First-principles data

We ran PBE+D3(BJ) on BiSbSeTe2 (C2/m) and found that its cell volume per atom is 31 Å³ per atom.

We ran revPBE on Li substituting for Zn in Na2Zn2AsSb (P4mm) (25% Li) and found that its DOS within ~0.4 eV of E_F is 0.154 states/eV per atom.

We ran SCAN on Cd₃Zn₂S₃Se₂(112̄0) surface (R3m, rhombohedral) (8.1 Å thick film) and found that its ionisation energy is 6.2 eV.

We ran MACE-MPA-0+D3(BJ) (machine-learned potential) on a neutral S antisite on the Al site in GaAlS₃ (R3c, rhombohedral) (40-site supercell, all Δμ = 0 relative to the elemental phases) and found that its E_form is 4.5 eV.

When a neutral P interstitial in ordered AlP₀.₅As₀.₅ (R3m, rhombohedral) (in-plane biaxial strain of -1%, (0001) orientation (pseudocubic {111}), 28-atom simulation cell) is calculated with PBE (remark: doubtful: the moment doesn't fit the electron count, so bands are partly filled on this k-mesh), the cell spin magnetic moment is 0.865 μB and the largest atomic spin magnetic moment is 0.100 μB.

We ran PBE on HfTa(112̄0) surface (R3̄m, rhombohedral) (7.6 Å thick film) and found that its WF is 3.0 eV.

We ran EAM (force field) on a neutral Ag vacancy (site 1 of 2) in Ag (C2/m) (27-atom cell, from the pure elements) and found that its E_form is 1.0 eV.

We ran SCAN on the (100) surface of SnSi2 (I-4m2) (6.2 Å film, hydrogen-capped) and found that its ionisation energy is 4.8 eV.

We ran rVV10 on a neutral missing Se atom in WMoSe₂Te₂ (P6̄m2, hexagonal) (24 atoms/cell) and found that its mean outward relaxation of the nearest neighbours around the defect is -0.070 Å and its maximum atomic displacement in the host lattice is 0.079 Å.

We ran LDA on SrAg₂AlSb(100) surface (I4mm, tetragonal) (8.9 Å thick film) and found that its calculated E_g is 0.0 eV.

When W₂MoSi₆(001) surface (C222, orthorhombic) (19.8 Å thick film) is calculated with r2SCAN, the γ_surf is 2.1 J m⁻².

We ran PBEsol on an In atom occupying a Mo lattice site in WMoO₂S₂ (P6̄m2, hexagonal) (ε_biaxial = -1%, strain plane (0001) in the ordered-cell basis, doping level 1/4) (remark: doubtful) and found that its DOS within ~0.4 eV of E_F is 0.261 states/eV per atom.

When a neutral H interstitial defect in Sc₂PBr₃ (P4/mmm, tetragonal) (24 atoms/cell) is calculated with PBE, the maximum atomic displacement in the host lattice is 0.142 Å.

We ran r2SCAN+D3(BJ) on Nb₂SeS₃Br₄ (Cm, monoclinic) and found that its cell volume per atom is 25 Å³ per atom.

When Y₃LuO₃S₃ (Pm, monoclinic) is calculated with r2SCAN (remark: doubtful: it includes the strain energy of another functional's geometry), the E_form is -3.1 eV per atom.

We ran PBE+D3(BJ) on S substituting for Se in Hg3SeTe2 (I-4m2) (1 in 5) (remark: doubtful: it includes the strain energy of another functional's geometry) and found that its energy of substitution is -0.1 eV.